Simulation summary

Within HSE06, Ti3Ga (Pmmn) (remark: doubtful: it includes the strain energy of another functional's geometry) is found to have a ΔEf of -0.34 eV per atom.

Within PBEsol, ordered Cd0.2Hg0.8S0.4Se0.6 (I-4m2, no. 119) is found to have a ΔEf of -0.27 eV per atom.